CoVB in Pnma, wavelength: 450, thickness: 10; PBEsol, for the best-conducting or the mean polarisation; lowest plasmon energy (best-conducting or mean polarization) 10.21 eV
CuBaGe in P6₃/mmc; r2SCAN, for the best-conducting or the mean polarisation (remark: above a zero of ε1 at 0.89 eV that is too damped to count); lowest plasmon energy (best-conducting or mean polarization) 2.78 eV